DFT results

DFT-HSE06 run on near-interfacial V_O defect with one F atom added, a-SiO₂ on a-InGaZnO₄, 0.3 Å into the a-SiO₂ from interface 1 (remark: one site in one model) finished: total spin magnetization in charge state +1 = 0.00 Bohr magnetons, shortest bond length of the F atom, to Si, charge state +1 = 1.652 Å, intrinsic atomic orbital (IAO) partial charge of F in charge state +1 = -0.54 e
DFT-HSE06 run on As-for-Se substitution in a freestanding 2H-phase WSe₂ monolayer (remark: such sites, shapes and spins missed their lab check) finished: total magnetic moment (spin only) in charge state +1 = 0.0 Bohr magnetons, separation between the As atom and its closest neighbour, W, for q = +1 = 2.56 Å, Bader charge of the As atom in charge state +1 = -0.37 e, total magnetic moment (spin only) in charge state 0 = 1 Bohr magnetons, separation between the As atom and its closest neighbour, W, for q = 0 = 2.54 Å, Bader charge of the As atom in charge state 0 = -0.39 e
DFT-HSE06 run on V_O defect in the interface region of a-HfO₂ on a-InGa₃Zn₂O₈, at a depth of 4.0 Å in amorphous InGa₃Zn₂O₈ from interface 2, with 1 Ga and 3 In nearest neighbors (remark: one site in one model; the defect moves or rebonds away from this site) finished: total spin magnetization in charge state +1 = 1 Bohr magnetons, minimum cross-vacancy Ga-In distance, q = +1 = 3.44 Å, max. Hirshfeld spin per atom (In, q = +1) = 0.30 Bohr magnetons
DFT-HSE06 run on an N vacancy near the interface of SiO2 on GaN(1-100), 4.4 Å into the GaN from interface 2, at a site bonded to 4 Ga (remark: one site in one model) finished: total spin magnetization in charge state +2 = 1 Bohr magnetons, shortest Ga–Ga internuclear distance across the vacancy with defect charge q = +2 = 3.48 Å, max. Hirshfeld spin per atom (Ga, q = +2) = 0.16 Bohr magnetons
DFT-HSE06 run on a Zn vacancy with added 2 H near the interface of amorphous Al2O3 on amorphous InGaZn4O7, 2.4 Å into the amorphous InGaZn4O7 from interface 1 (remark: one site in one model) finished: total spin magnetization in charge state +1 = 1 Bohr magnetons, max. Hirshfeld spin per atom (O, q = +1) = 0.82 Bohr magnetons
DFT-HSE06 run on an O vacancy with added H near the interface of amorphous HfO2 on amorphous In3GaZn2O8, 0.8 Å into the amorphous HfO2 from interface 1 (remark: one site in one model) finished: total spin magnetization in charge state +1 = 0.00 Bohr magnetons, shortest bond length of the H atom, to Hf, charge state +1 = 2.13 Å, intrinsic atomic orbital (IAO) partial charge of H in charge state +1 = -0.33 e
r²SCAN+rVV10 run on free-standing monolayer 1H-MoS2 with O in place of one S of the upper face, in a periodic sheet of 81 atoms finished: M_tot (spin) = 0.00 Bohr magnetons, radius of the widest straight channel through the sheet (to the nuclei) = 1.78 Å, largest displacement of an atom as the defect relaxes = 0.17 Å
DFT-HSE06 run on silicon dangling bond with one oxygen and two silicon neighbors close to the interface of a HfO₂/SiO₂ bilayer on Si(001) (model 2), 0.6 Å inside the Si from interface 1, where its top (001) surface meets SiO₂ (remark: one site in one model) finished: total spin magnetization in charge state 0 = 1 Bohr magnetons, shortest bond length of the Si atom, to O, charge state 0 = 1.653 Å, intrinsic atomic orbital (IAO) partial charge of Si in charge state 0 = 0.52 e, max. Hirshfeld spin per atom (Si, q = 0) = 0.59 Bohr magnetons
DFT-HSE06 run on Si_C defect near the polar-face SiO₂/4H-SiC interface, within the 4H-SiC layer, 6.4 Å from its Si-polar (0001) face adjoining SiO₂ at interface 1, site bonded to 4 Si (remark: one site in one model) finished: total spin magnetization in charge state +1 = 1 Bohr magnetons, nearest-neighbor distance of the Si atom, to Si, charge state +1 = 2.169 Å, intrinsic atomic orbital (IAO) partial charge of Si in charge state +1 = -0.12 e, max. Hirshfeld spin per atom (Si, q = +1) = 0.22 Bohr magnetons
DFT-HSE06 run on Ga on In's site in free-standing monolayer InSe (remark: such sites, shapes and spins missed their lab check) finished: total magnetic moment (spin only) in charge state 0 = 0.0 Bohr magnetons, separation between the Ga atom and its closest neighbour, Se, for q = 0 = 2.48 Å, Bader charge of the Ga atom in charge state 0 = 0.76 e
DFT-HSE06 run on Zn-for-Mo substitution in a freestanding 2H-phase MoTe₂ monolayer (remark: the spin is unsure; such sites, shapes and spins missed their lab check) finished: total magnetic moment (spin only) in charge state 0 = 4 Bohr magnetons
DFT-HSE06 run on an adatom of O on free-standing monolayer antimonene (buckled honeycomb) (remark: such sites, shapes and spins missed their lab check) finished: total magnetic moment (spin only) in charge state 0 = 0.0 Bohr magnetons, separation between the O atom and its closest neighbour, Sb, for q = 0 = 1.98 Å, height of oxygen above the surface atomic plane of the 2D layer (charge state 0) = 0.61 Å, Bader charge of the O atom in charge state 0 = -1.25 e
DFT-HSE06 run on O on an outer site of S in free-standing monolayer TiS3 (remark: such sites, shapes and spins missed their lab check) finished: total magnetic moment (spin only) in charge state 0 = 0.0 Bohr magnetons, separation between the O atom and its closest neighbour, S, for q = 0 = 1.67 Å, Bader charge of the O atom in charge state 0 = -1.13 e, total magnetic moment (spin only) in charge state -2 = 0.0 Bohr magnetons, separation between the O atom and its closest neighbour, Ti, for q = -2 = 1.86 Å, Bader charge of the O atom in charge state -2 = -1.08 e
DFT-HSE06 run on interstitial H atom in the vicinity of the a-Al₂O₃/a-SiO₂ interface, amorphous SiO₂ layer, 5.1 Å away from interface 1, bonded to 1 oxygen when the charge is +1 and to 1 silicon when it is -1 (remark: one site in one model; its depth differs with its charge) finished: total spin magnetization in charge state +1 = 0.00 Bohr magnetons, shortest bond length of the H atom, to O, charge state +1 = 0.961 Å, intrinsic atomic orbital (IAO) partial charge of H in charge state +1 = 0.40 e
DFT-HSE06 run on N on O's site with added F near the interface of amorphous Al2O3 on amorphous InGaZnO4, 0.2 Å into the amorphous InGaZnO4 from interface 1 (remark: one site in one model) finished: total spin magnetization in charge state -1 = 1 Bohr magnetons, max. Hirshfeld spin per atom (N, q = -1) = 0.73 Bohr magnetons
DFT-HSE06 run on Cl on S's site beside Cl on S's site in the same plane in free-standing monolayer 2H-WS2 (remark: the spin is unsure; such sites, shapes and spins missed their lab check) finished: total magnetic moment (spin only) in charge state 0 = 2 Bohr magnetons
DFT-HSE06 run on nitrogen vacancy near the Si₂N₂O/Si(001) interface, z = 4.6 Å into a-Si₂N₂O (z = 0 at interface 2), bonding neighbors: 3 Si (remark: one site in one model) finished: total spin magnetization in charge state +1 = 0.00 Bohr magnetons, shortest Si–Si internuclear distance across the vacancy with defect charge q = +1 = 2.27 Å
DFT-HSE06 run on iodine on the nitrogen site in freestanding monolayer h-BN (remark: such sites, shapes and spins missed their lab check) finished: total magnetic moment (spin only) in charge state +2 = 0.0 Bohr magnetons, separation between the I atom and its closest neighbour, B, for q = +2 = 2.35 Å, Bader charge of the I atom in charge state +2 = -0.16 e, total magnetic moment (spin only) in charge state +1 = 1 Bohr magnetons, separation between the I atom and its closest neighbour, B, for q = +1 = 2.28 Å, Bader charge of the I atom in charge state +1 = -0.25 e
rev-vdW-DF2 on r²SCAN+rVV10 geometries run on isolated O₂ molecule on unsupported graphene with a V6 pore (one hexagon removed) lined by 6 O atoms in place of C, in its physisorption well on the way in finished: M_tot (spin) = 2 Bohr magnetons
DFT-HSE06 run on V_O near the Al₂O₃/Al₀.₂₅Ga₀.₇₅N(0001) interface, Ga-face (0001) Al₀.₂₅Ga₀.₇₅N/amorphous Al₂O₃ interface 1, 0.8 Å on the a-Al₂O₃ side, bonded to 2 Al + 1 Ga (remark: one site in one model) finished: total spin magnetization in charge state +2 = 0.00 Bohr magnetons, shortest Al–Al internuclear distance across the vacancy with defect charge q = +2 = 3.42 Å
DFT-HSE06 run on dangling bond of As3≡Ga• type near the In₀.₅Ga₀.₅As(110)/Al₂O₃ interface, interface 1 (upper (110) face of In₀.₅Ga₀.₅As under Al₂O₃), 1.1 Å into In₀.₅Ga₀.₅As (remark: one site in one model; a charge may be bound only by the small cell) finished: total spin magnetization in charge state -1 = 0.00 Bohr magnetons, shortest bond length of the Ga atom, to As, charge state -1 = 2.536 Å, intrinsic atomic orbital (IAO) partial charge of Ga in charge state -1 = -0.13 e
DFT-HSE06 run on interstitial H atom in the vicinity of the a-Al₂O₃/a-InGa₃Zn₂O₈ interface, distance to interface 2 = 3.0 Å, in a-InGa₃Zn₂O₈, CN(O) = 1 at q = +1, CN(Ga) = 1 and CN(In) = 1 at q = -1 (remark: one site in one model; its depth differs with its charge) finished: total spin magnetization in charge state +1 = 0.00 Bohr magnetons, shortest bond length of the H atom, to O, charge state +1 = 0.988 Å, intrinsic atomic orbital (IAO) partial charge of H in charge state +1 = 0.36 e
DFT-HSE06 run on interstitial hydrogen near the Si₄O₅N₂/Si(001) heterointerface, amorphous Si₄O₅N₂ layer, 4.3 Å away from interface 1, bonded to 1 nitrogen when the charge is +1 and to 1 silicon when it is -1 (remark: one site in one model) finished: total spin magnetization in charge state +1 = 0.00 Bohr magnetons, shortest bond length of the H atom, to N, charge state +1 = 1.029 Å, intrinsic atomic orbital (IAO) partial charge of H in charge state +1 = 0.36 e
r²SCAN+rVV10 run on single O atom on a freestanding h-BN monolayer with one N vacancy, at the top of the barrier to passing through, sides of the relaxed defect inequivalent, one called upper finished: M_tot (spin) = 1 Bohr magnetons
DFT-HSE06 run on an O vacancy near the interface of monoclinic ZrO2(001) on amorphous SiO2, 0.6 Å into the amorphous SiO2 from interface 1, at a site bonded to 1 Si + 1 Zr (remark: one site in one model) finished: total spin magnetization in charge state 0 = 0.00 Bohr magnetons, minimum cross-vacancy Si-Zr distance, q = 0 = 2.80 Å
DFT-HSE06 run on interstitial H atom in the vicinity of the a-HfO₂/a-InGaZn₄O₇ interface, distance to interface 1 = 2.7 Å, in a-HfO₂, CN(O) = 1 at q = +1, CN(Ga) = 1 and CN(Zn) = 1 at q = -1 (remark: one site in one model) finished: total spin magnetization in charge state 0 = 1 Bohr magnetons, shortest bond length of the H atom, to Hf, charge state 0 = 2.419 Å, intrinsic atomic orbital (IAO) partial charge of H in charge state 0 = 0.03 e, max. Hirshfeld spin per atom (H, q = 0) = 0.58 Bohr magnetons
r²SCAN+rVV10 run on one B atom on free-standing monolayer h-BN with a divacancy, at the transition state for passing through (remark: changing places with one of the sheet's atoms may be far easier) finished: M_tot (spin) = 1 Bohr magnetons
DFT-HSE06 run on Ge dangling bond backed by two Si and one Ge near the interface of SiO₂ on relaxed Si₀.₂₅Ge₀.₇₅(001), 0.9 Å deep in Si₀.₂₅Ge₀.₇₅, measured from interface 1 (remark: one site in one model) finished: total spin magnetization in charge state -1 = 0.00 Bohr magnetons, shortest bond length of the Ge atom, to Si, charge state -1 = 2.449 Å, intrinsic atomic orbital (IAO) partial charge of Ge in charge state -1 = -0.31 e
DFT-HSE06 run on Ta on W's site in free-standing monolayer 2H-WTe2 (remark: such sites, shapes and spins missed their lab check) finished: total magnetic moment (spin only) in charge state -1 = 0.0 Bohr magnetons, separation between the Ta atom and its closest neighbour, Te, for q = -1 = 2.76 Å, Bader charge of the Ta atom in charge state -1 = 1.31 e
DFT-HSE06 run on vacancy of P beside a vacancy of P in the same plane in free-standing monolayer phosphorene (remark: such sites, shapes and spins missed their lab check) finished: total magnetic moment (spin only) in charge state 0 = 0.0 Bohr magnetons, total magnetic moment (spin only) in charge state -1 = 1 Bohr magnetons
DFT-r2SCAN run on added aluminum atom in amorphous SiOₓ at x = 1.5, charge state 0, averaged over the lowest-energy site in each cell (remark: the glass is a bond-switching model) finished: total spin moment of the cell = 1 Bohr magnetons
DFT-HSE06 run on interstitial Hf near the interface of monoclinic HfO2(001) on amorphous SiO2, 1.1 Å into the amorphous SiO2 from interface 2, bonded to 5 O at charge +4, bonded to 6 O at charge -2 (remark: one site in one model; the defect moves or rebonds away from this site) finished: total spin magnetization in charge state 0 = 0.00 Bohr magnetons, shortest bond length of the Hf atom, to O, charge state 0 = 1.978 Å, intrinsic atomic orbital (IAO) partial charge of Hf in charge state 0 = 1.61 e